Simulation summary

Calculations on the reaction Ru(tmm)(CO)3 → Ru(CO)3* + tmm* (Ru(tmm)(CO)3 = tricarbonyl(trimethylenemethane)ruthenium) at a full inhibitor layer of aniline (bound by aniline → C6H6N* + ½ H2; 3.7 per nm²) on Cu (110), bare (1.08 nm² periodic slab model) with rev-vdW-DF2//r²SCAN+rVV10 (remark: not checked against measurements; a surface atom is drawn up, over an unknown barrier; from a constrained structure, not a true saddle) yield an energy of the transition state with respect to the separated reactants of 3.91 eV, a barrier height measured from the adsorbed state of 4.43 eV and a change in transition-state energy on inhibition, inhibited minus uninhibited, most favourable site on each surface of 5.66 eV.